Computed values

Within a mean-field microkinetic model on r²SCAN+rVV10//rev-vdW-DF2 (worse than guessing on published processes), two-step Ir-on-Ir(111) thermal ALD (first Ir(MeCp)(1,3-cyclohexadiene), then O3) (doses: 10 Pa for 2 s then 100 Pa for 10 s, with 5 s purges, chd: 1,3-cyclohexadiene) (remark: this model missed its lab check; the model has no sink for the precursor's carbon, so any that stays limits growth; saturation is unsure, as dense layers rebuild the surface; self-limited growth) is found to have a net Ir growth per cycle (200 °C) of 2.0 atoms/nm², a net Ir growth per cycle (300 °C) of 1.6 atoms/nm² and a net Ir growth per cycle (400 °C) of 1.7 atoms/nm².
O diffusion along the Σ13 (431)[-111] symmetric tilt grain boundary in bcc Mo was studied in r2SCAN (remark: this method missed its lab check), where its migration barrier of the interstitial O (along [-111]) equals 0.83 eV and its migration barrier of the interstitial O (along [2-57]) equals 1.37 eV.
A nearest-neighbor C_O–H_i pair in α-quartz silica (space group P3221, No. 154) (charge -1, C1 symmetry, atom: the defect's C, with 1 H and 2 Si as neighbours) was studied in r2SCAN, where its on-site force constant (stiffest axis, with all other atoms held) equals 52.3 eV/Å², its on-site force constant (middle axis, with all other atoms held) equals 46.9 eV/Å² and its on-site force constant (softest axis, with all other atoms held) equals 6.17 eV/Å².
substrate-free 1L 1T-HfS2 containing an intralayer S interstitial was studied in r²SCAN+rVV10 (remark: the same atoms are lower as another defect; depends on the cell's size; not checked against measurements), where its formation energy when neutral (from α-S) equals 3.94 eV, its formation energy when neutral (Hf-rich) equals 6.55 eV and its formation energy when neutral (S-rich) equals 3.94 eV.
Within HSE06, Ni_i in monoclinic hafnium oxide (charge +3, spin 1/2, about C1 symmetry, nucleus: O with 4 Hf at 2.15 to 2.27 Å, 2.62 Å from the atom with the most spin) is found to have a principal ¹⁷O hyperfine value (smallest in size) of -6.96 MHz, a principal ¹⁷O hyperfine value (middle in size) of -7.05 MHz, a principal ¹⁷O hyperfine value (largest in size) of -33.5 MHz and a core-polarization part of the isotropic ¹⁷O hyperfine coupling of 7.04 MHz.
Within HISS, interstitial O in amorphous In-Ga-Zn oxide (In:Ga:Zn = 1:2:1) (mean over sites, Fermi level at the conduction band minimum, against ½O2) (remark: a learned potential made the glass; not checked against measurements, and a related check on crystals missed) is found to have a formation energy (charge 0) of 0.85 eV and a formation energy (charge -2) of -2.25 eV.
The reaction [C2H3O2]* + HfCp(NMe2)3 → NMe2* + [C2H3O2]Hf(C5H5)(NMe2)2* (HfCp(NMe2)3 = (cyclopentadienyl)tris(dimethylamido)hafnium) at a full inhibitor layer of acetic acid (bound by AcOH → C2H3O2* + ½ H2; 7.6 per nm²) on clean Ru(0001) surface (1.57 nm² supercell, gas pressure 10 Pa) was studied in transition-state theory on optB88-vdW//r²SCAN+rVV10 (remark: not checked against measurements; from a constrained structure, not a true saddle; the final products' energy is unknown; with estimated vibrations), where its log10 of the net rate per site in s⁻¹, ignoring competing reactions (150 °C) equals -69.5, its log10 of the net rate per site in s⁻¹, ignoring competing reactions (250 °C) equals -57.6 and its log10 of the net rate per site in s⁻¹, ignoring competing reactions (350 °C) equals -49.4.
H3PO4-induced Si–O scission of Si(NH2)2(OH)-OSiH3 (SiON cluster model) in water (associative pathway, 3 additional explicit waters, etchant concentration 1 mol/L) was studied in LC-ωPBE-D3(BJ)/SMD//B3LYP-D4 (remark: this method missed its lab check), where its Gibbs energy of the reactant complex relative to the separated reactants (25 °C) equals -15.3 kJ/mol, its Gibbs energy of the first transition state relative to the separated reactants (Si-O forms and 3 H transfers, 25 °C) equals 2.0 kJ/mol, its Gibbs energy of the first intermediate relative to the separated reactants (adduct, 25 °C) equals -35.9 kJ/mol, its Gibbs energy of the second transition state relative to the separated reactants (2 H transfers, 25 °C) equals -23.4 kJ/mol, its Gibbs energy of the second intermediate relative to the separated reactants (adduct, 25 °C) equals -64.6 kJ/mol and its Gibbs energy of the third transition state relative to the separated reactants (Si-O forms, 25 °C) equals -34.7 kJ/mol.
Within r2SCAN, an In atom (bonded to 5 O; to 6 O without the defect; 2.52 Å from the defect) at an O vacancy (charge +2; the missing O was bonded to 2 In and 2 Ga; nearest metals Ga at 2.0 Å, Ga at 2.3 Å, In at 2.5 Å, In at 2.5 Å and Ga at 3.0 Å) in amorphous InGaZnO4 (cooled at 3 K/ps) (remark: such values missed their lab check, which had only other elements; a learned potential made the glass) is found to have a quadrupole coupling C_Q of ¹¹⁵In of 93 MHz and a field-gradient asymmetry η of 0.61.
Within ωB97M-V/SMD//B3LYP-D4 with no outer waters, aqueous [Co(NO3)2(H2O)3] (distorted pentagonal bipyramidal, quartet, ligand bound by 4 O; ligand, in any protonation state: nitrate) is found to have a lowest Wiberg bond order from Co to the ligand's O of 0.12, a highest Wiberg bond order from Co to the ligand's O of 0.14, a lowest Wiberg bond order from Co to water of 0.15 and a highest Wiberg bond order from Co to water of 0.16.
A nearest-neighbor F_C–Ga_Si pair in 4H-silicon carbide (space group P63mc, No. 186) (4H polytype, charge state 0, point group Cs) was studied in HSE06 at r²SCAN's lattice, where its bond length F-Si (at the defect) equals 1.649 Å.
Mo self-diffusion along the coincidence interface of Mo(110) with N-terminated WC-type TaN(0001) (matched at 15:14 surface cells, rotated by 0.4°, TaN strained by 1.4% and -0.7%) was studied in PBEsol (remark: the same calculation in r2SCAN missed its lab check; an idealized interface), where its formation energy of the Mo vacancy equals 2.09 eV and its formation energy of the Mo self-interstitial equals 2.15 eV.
Within r2SCAN, wurtzite GaN with Sr on 8.33% of the cation sites and Ge on 8.33% of the cation sites (stress-free, one quasi-random Ga40Sr4Ge4N48 cell) (remark: not checked against measurements) is found to have an electromechanical coupling kt² of 1.5 %.
Within HSE06 on r²SCAN geometries, an O atom (bonded to 1 Ga and 2 Zn; 3.55 Å from the defect) at an O vacancy (charge +2; the missing O was bonded to 1 Ga and 2 Zn; nearest metals Ga at 1.8 Å, Zn at 2.6 Å, Zn at 3.0 Å, Zn at 3.3 Å and Zn at 3.5 Å) in amorphous In-Ga-Zn-O (In:Ga:Zn = 1:3:6) (remark: such values missed their lab check; a learned potential made the glass; includes a lasting rearrangement of the glass) is found to have a quadrupole coupling C_Q of ¹⁷O of 4.94 MHz.
V_P in InP (indium phosphide) (charge +2, spin 1/2, about C3v symmetry, nucleus: In with 4 P at 2.55 to 2.59 Å, 3.99 Å from the atom with the most spin, mean of 3 alike) was studied in PBEsol on HSE06 geometries (remark: this charge is never the stable one), where its net spin on the atom (in its Voronoi cell) equals 0.005 electrons.
the HF2⁻-induced splitting of the Hf–O bond in a water-solvated hafnium silicate cluster (Hf(OH)3-OSi(OH)3) (3 additional explicit water molecules, 1 M etchant, pathway in which the metal first binds the incoming group) was studied in ωB97M-V/SMD//B3LYP-D4 (remark: this method missed its lab check; rough, as its top isn't a saddle; the metal has fewer neighbors than in many solids, so may react far more easily than its film; the metal may hold too few waters; ωB97M-V's barriers on metals are below measured ones; forms with a further bridge, which can be much lower, were left out), where its Gibbs energy barrier at 25 °C (largest rise from the reactants or any minimum reached first) equals 61.4 kJ/mol and its log10 of the Eyring rate per bond in s⁻¹ (25 °C, 1 mol/L of etchant) equals 2.0.
Within transition-state theory with Eckart tunneling on ωB97M-V//ωB97X-D3(BJ), the gas-phase reaction Ni(allyl)Cp + AlH3 → NiHCp + AlH2(CH2CHCH2) (remark: not checked against measurements; in ωB97M-V at 300 °C it's limited by the products' separation, so only an upper bound; part of the path wasn't followed, so the barrier may be higher; needs a change of spin, so may be far slower; overstated, as the saddle lies below the reactants) is found to have a log10 of the rate constant in cm³ molecule⁻¹ s⁻¹ (100 °C, triplet path, high-pressure limit) of -16.1, a log10 of the rate constant in cm³ molecule⁻¹ s⁻¹ (200 °C, triplet path, high-pressure limit) of -14.0, a log10 of the rate constant in cm³ molecule⁻¹ s⁻¹ (300 °C, triplet path, high-pressure limit) of -12.6 and a log10 of the rate constant in cm³ molecule⁻¹ s⁻¹ (400 °C, triplet path, high-pressure limit) of -11.6.
theta-phase CuAl2, (112)[1-10] symmetric tilt GB, Cl on Cu site (one impurity atom per 0.83 nm²) was studied in r2SCAN (remark: not checked against measurements; the fracture surfaces are metastable), where its Rice-Wang change in the work of separation per solute atom (negative if embrittling) (solute at its most stable site on either fracture surface) equals -3.17 eV, its change in the work of separation per area (solute at its most stable site on either fracture surface) equals -0.61 J/m² and its free-surface segregation energy from a substitutional site in bulk CuAl2 (negative if bound) (solute at its most stable site on either fracture surface) equals -4.65 eV.
Within ωB97M-V//r²SCAN+rVV10 with a CCSD(T) cluster correction, the reaction SiH2Cl* + H* → SiH2* + HCl(g) (elimination from an adsorbed fragment; the group's Cl leaves with the other site's H, and its Si atom bonds to that site) at the two atoms of one dimer (Si-SiH2Cl and Si-H) on 2×1-reconstructed Si(001), otherwise H-terminated (slab model with a 2.36 nm² lateral cell) (remark: not checked against measurements) is found to have an activation barrier (from the start of the path) of 3.00 eV and a reverse barrier (from the adsorbed products) of 0.93 eV.
Within r²SCAN with semicore states, an O atom (bonded to 3 In at 2.08 to 2.14 Å) in amorphous In-Ga-Zn-O (In:Ga:Zn = 2:2:1) (defect-free, melt-quenched sample 5) (remark: such values missed their lab check; a learned potential made the glass) is found to have a quadrupole coupling C_Q of ¹⁷O of 6.14 MHz.
the gas-phase dissociative electron attachment e⁻ + ScCp2 → ScCp⁻ + Cp was studied in r²SCAN-D4//ωB97X-D3(BJ) (remark: not checked against measurements), where its thermochemical threshold energy at 0 K equals 3.81 eV.
Ge on S's site in free-standing monolayer 2H-MoS2 was studied in rev-vdW-DF2 (remark: not checked against measurements), where its formation energy when neutral (from diamond-structure Ge and α-S) equals 3.17 eV.
Within B2GP-PLYP-D3(BJ)//ωB97X-D3(BJ), the polar dissociation of an isolated RuFCl molecule to RuF⁺ and Cl⁻ by electron impact (remark: not checked against measurements) is found to have a thermochemical threshold energy at 0 K of 8.93 eV.
the gas-phase reaction GeMe3(OiPr) → GeMe2(OiPr) + Me was studied in a collision-limit estimate on CCSD(T)//PBE0-D3(BJ) (remark: not checked against measurements), where its log10 of an upper bound on the high-pressure rate constant in s⁻¹ (200 °C) equals -18.6, its log10 of an upper bound on the high-pressure rate constant in s⁻¹ (300 °C) equals -12.1 and its log10 of an upper bound on the high-pressure rate constant in s⁻¹ (400 °C) equals -7.6.